Calculated properties

[r2SCAN] Zr3Y4O12 (space group P-1, No. 2), (111) facet: surface energy = 0.99 J/m2
[r²SCAN+rVV10] Nd2BiO2 (space group I4/mmm), (102) surface: surface energy = 0.98 J/m2
[r2SCAN] CsB2PO6 (space group C2/c, No. 15), (102) facet: surface energy = 0.51 J/m2
[r²SCAN+rVV10] SnPbGe2Te4 (space group Cm, No. 8), (201) facet: surface energy = 0.39 J/m2
[r2SCAN] AlOs4Zr3 (space group R-3m, No. 166), (10-10) facet: surface energy = 2.78 J/m2
[r²SCAN+rVV10] DyCsS2 (space group R-3m, No. 166), (10-11) facet: surface energy = 0.62 J/m2
[r²SCAN+rVV10] SnBa2SbO6 (space group I4/mmm, No. 139), (001) facet (remark: may be polar): surface energy = 0.93 J/m2
[r2SCAN] Bi2Ti2O7 (space group P32), (01-11) surface: surface energy = 0.84 J/m2
[r²SCAN+rVV10] Mg2TeS (space group Pna2_1, No. 33), (110) facet: surface energy = 0.54 J/m2
[r2SCAN] Mo2AlSi3 (space group P3112), (10-12) surface: surface energy = 2.26 J/m2
[r²SCAN+U] orthorhombic perovskite dysprosium cobaltite, (001) facet, ISPIN = 1: surface energy = 1.91 J/m2
[r²SCAN+rVV10] Cu3GeS4 (space group I-42m, No. 121), (112) facet: surface energy = 0.78 J/m2
[r²SCAN+U] Ni2O3 (space group R-3), (01-12) surface: surface energy = 1.25 J/m2
[r2SCAN] Ag2Ge2Sb2Se5S (space group Pc, No. 7), (13-2) facet (remark: perhaps lowered by a distortion): surface energy = 0.26 J/m2
[r²SCAN+rVV10] BaPo (barium polonide) (space group P6_3/mmc, No. 194), (10-13) facet: surface energy = 0.54 J/m2
[r2SCAN] BeGeP2 (space group I-42d, No. 122), (211) facet: surface energy = 1.22 J/m2
[r2SCAN] Ga4In6Sc2Bi4O21 (space group Cm, No. 8), (13-2) facet: surface energy = 0.87 J/m2
[r²SCAN+rVV10] ZrRaS3 (space group P6_3/mmc, No. 194), (30-31) facet: surface energy = 0.54 J/m2
[r²SCAN+rVV10] Sb2O3 (antimony(III) oxide) (space group Pccn, No. 56), (110) facet: surface energy = 0.27 J/m2
[r2SCAN] Be2Hf3C4 (space group Pnnm, No. 58), (110) facet: surface energy = 2.10 J/m2
[r²SCAN+rVV10] NbTlI3Br2Cl (space group Cc, No. 9), (110) facet (remark: may be polar): surface energy = 0.19 J/m2
[r2SCAN] NaIrO2 (space group R-3m), (01-12) surface: surface energy = 1.67 J/m2
[r²SCAN+rVV10] MgCdSb4 (space group F222), (010) surface: surface energy = 0.58 J/m2
[r²SCAN+rVV10] NOF3 (nitrogen oxide trifluoride) (space group Pnma, No. 62), (021) facet (remark: perhaps lowered by a distortion): surface energy = 0.04 J/m2
[r2SCAN] Au5Ag2Pd5 (space group P-4m2, No. 115), (112) facet: surface energy = 1.30 J/m2
[r²SCAN+rVV10] BeHgTe2 (space group Pna2_1, No. 33), (010) facet, different surface termination: surface energy = 0.35 J/m2
[r2SCAN] Be4Si3P2Se3 (space group P-4m2), (001) surface: surface energy = 0.92 J/m2
[r²SCAN+rVV10] LiGe2SbTe4 (space group R3m, No. 160), (12-38) facet: surface energy = 0.41 J/m2
[r2SCAN] Al4Ru4Co4MnSc3 (space group P-43m, No. 215), (111) facet: surface energy = 2.00 J/m2
[r2SCAN] Mo3Si4 (space group I4/mmm), (001) surface: surface energy = 2.36 J/m2
[r2SCAN] MgTiNi2Bi2 (space group I-42d), (001) surface, no spin: surface energy = 1.24 J/m2
[r2SCAN] Co4Fe3Sc (space group Im-3m, No. 229), (211) facet: surface energy = 2.51 J/m2